According to SevenNet-0 (machine-learned potential), Bi$_2$TaSbO$_8$ (No. 8) ((010) plane strained biaxially by -0.75%) has an E$_{strain}$ of 0.675 meV per atom and a mean in-plane stress σ$_∥$ (positive = tensile) of -1.026 GPa.